DFT results

[r²SCAN+rVV10] a shorted capacitor of polar (Pca21) Hf0.5Zr0.5O2 (111) between Rh(111) electrodes, 6 cation planes thick, ordered alloy, fcc Rh strained to fit the film, abrupt single-domain model, polarization counted from cubic fluorite, with 1/2 O removed and 1/2 F added for each outermost cation at its top interface, polarized away from the top interface, at the interface that the polarization points away from (remark: not checked against measurements): number of contacts per unit area between film Zr and electrode Rh atoms = 13.3 per nm², shortest Zr(film)–Rh(electrode) distance = 2.73 Å, mean contact distance between the film's zirconium and the electrode's rhodium atoms = 3.34 Å, number of contacts per unit area between film Hf and electrode Rh atoms = 15.5 per nm², shortest Hf(film)–Rh(electrode) distance = 2.90 Å, mean contact distance between the film's hafnium and the electrode's rhodium atoms = 3.43 Å